Calculated properties

[r2SCAN-D4//ωB97X-D3(BJ)] gaseous NbS2, name: niobium disulfide (remark: not checked against measurements): IE_v = 7.97 eV, first adiabatic ionization energy = 7.98 eV, vertical first electron affinity = 1.95 eV, EA_ad = 2.18 eV, VDE of the anion = 2.40 eV
[r2SCAN-D4//ωB97X-D3(BJ)] gaseous NbH3, name: niobium trihydride (remark: not checked against measurements; a structure keeps a stray imaginary mode): IE_v = 8.34 eV, first adiabatic ionization energy = 8.12 eV, vertical first electron affinity = 1.27 eV, EA_ad = 1.44 eV
[CCSD(T)//ωB97X-D3(BJ)] gaseous BCl(AsH3), name: (arsine)chloroboron (remark: not checked against measurements; the neutral has a lower form): IE_v = 9.35 eV, first adiabatic ionization energy = 7.41 eV, adiabatic EA (anion rearranges during geometry optimization) = 3.02 eV
[r2SCAN-D4//ωB97X-D3(BJ)] gaseous Ir(SiH3)(CO), name: carbonyl(silyl)iridium (remark: not checked against measurements): IE_v = 8.29 eV, adiabatic IE with rearrangement upon ionization = 7.75 eV, vertical first electron affinity = 1.32 eV, VDE of the anion = 3.13 eV
[r2SCAN-D4//ωB97X-D3(BJ)] gaseous NC4H8, name: the neutral radical of the pyrrolidino ligand (remark: not checked against measurements): IE_v = 8.96 eV, adiabatic IE with rearrangement upon ionization = 5.40 eV, vertical first electron affinity = -0.04 eV, VDE of the anion = 0.70 eV
[ωB97M-V//ωB97X-D3(BJ)] gaseous GaHI2, name: hydridodiiodogallium: IE_v = 9.56 eV
[B2GP-PLYP-D3(BJ)//ωB97X-D3(BJ)] gaseous S(OH), name: hydroxosulfur (remark: not checked against measurements): IE_v = 9.55 eV, first adiabatic ionization energy = 9.35 eV, vertical first electron affinity = 1.26 eV, EA_ad = 1.52 eV, VDE of the anion = 1.70 eV
[PBE0-D3(BJ)//ωB97X-D3(BJ)] gaseous ZrF4(thf), name: tetrafluoro(tetrahydrofuran)zirconium (remark: not checked against measurements): IE_v = 10.88 eV, ionization energy (adiabatic, cation in loosely held pieces) = 9.69 eV
[ωB97M-V//ωB97X-D3(BJ)] gaseous Ge(OMe)4, name: tetramethoxygermane (remark: not checked against measurements): IE_v = 10.39 eV, first adiabatic ionization energy = 9.50 eV, EA_ad = 0.01 eV, VDE of the anion = 2.04 eV
[PBE0-D3(BJ)//ωB97X-D3(BJ)] gaseous Nb(OEt)3, name: triethoxoniobium (remark: not checked against measurements): IE_v = 5.47 eV, first adiabatic ionization energy = 5.38 eV
[r2SCAN-D4//ωB97X-D3(BJ)] gaseous As(SH)3, name: tris(sulfanyl)arsine (remark: not checked against measurements): IE_v = 8.61 eV, first adiabatic ionization energy = 8.53 eV, EA_ad = 1.10 eV, VDE of the anion = 2.51 eV
[ωB97M-V//ωB97X-D3(BJ)] gaseous HSO2, name: hydridodioxosulfur (remark: not checked against measurements): IE_v = 10.64 eV, adiabatic IE with rearrangement upon ionization = 7.78 eV, vertical first electron affinity = 2.01 eV, VDE of the anion = 2.87 eV
[CCSD(T)//ωB97X-D3(BJ)] gaseous HfF2(NMe2), name: (dimethylamido)difluorohafnium (remark: not checked against measurements): IE_v = 7.01 eV, first adiabatic ionization energy = 6.83 eV, vertical first electron affinity = 0.80 eV, EA_ad = 0.86 eV, VDE of the anion = 0.90 eV
[r2SCAN-D4//ωB97X-D3(BJ)] gaseous CoI, name: cobalt monoiodide (remark: not checked against measurements; an electronic state is unsure): IE_v = 8.12 eV, first adiabatic ionization energy = 8.10 eV
[CCSD(T)//ωB97X-D3(BJ)] gaseous ReCl, name: rhenium monochloride (remark: not checked against measurements; includes a large, rough spin-orbit shift; a ground state's spin is unsure): IE_v = 7.93 eV, first adiabatic ionization energy = 7.92 eV, vertical first electron affinity = 1.42 eV, EA_ad = 1.72 eV
[r2SCAN-D4//ωB97X-D3(BJ)] gaseous WCp(CO), name: carbonyl(cyclopentadienyl)tungsten (remark: not checked against measurements; a ground state's spin is unsure): IE_v = 7.09 eV, first adiabatic ionization energy = 6.59 eV, vertical first electron affinity = 0.52 eV
[r2SCAN-D4//ωB97X-D3(BJ)] gaseous Ta(OMe)5, name: pentamethoxotantalum (remark: not checked against measurements): IE_v = 8.74 eV, first adiabatic ionization energy = 8.05 eV
[ωB97M-V//ωB97X-D3(BJ)] gaseous SiHMeCl2, name: dichloro(methyl)silane (remark: not checked against measurements): IE_v = 11.19 eV, first adiabatic ionization energy = 10.56 eV
[ωB97M-V//ωB97X-D3(BJ)] gaseous SiEt(NMe2)3, name: tris(dimethylamino)(ethyl)silane (remark: not checked against measurements): IE_v = 7.64 eV, first adiabatic ionization energy = 7.24 eV
[ωB97M-V//ωB97X-D3(BJ)] gaseous GeH3(NHMe), name: (methylamino)germane (remark: not checked against measurements): IE_v = 8.93 eV, first adiabatic ionization energy = 8.24 eV
[B2GP-PLYP-D3(BJ)//ωB97X-D3(BJ)] gaseous Si(SiH3), name: (silyl)silicon (remark: not checked against measurements): IE_v = 7.73 eV, vertical first electron affinity = 1.54 eV, EA_ad = 1.66 eV, VDE of the anion = 1.77 eV
[PBE0-D3(BJ)//ωB97X-D3(BJ)] gaseous BiPh2, name: diphenylbismuth (remark: not checked against measurements): IE_v = 6.70 eV, first adiabatic ionization energy = 6.64 eV, vertical first electron affinity = 1.35 eV, EA_ad = 1.45 eV, VDE of the anion = 1.44 eV
[PBE0-D3(BJ)//ωB97X-D3(BJ)] gaseous P2H4, name: diphosphane: IE_v = 9.60 eV
[ωB97M-V//ωB97X-D3(BJ)] gaseous Cd(OH), name: hydroxocadmium (remark: not checked against measurements): IE_v = 8.32 eV, first adiabatic ionization energy = 8.26 eV, vertical first electron affinity = 1.60 eV, EA_ad = 1.73 eV, VDE of the anion = 1.87 eV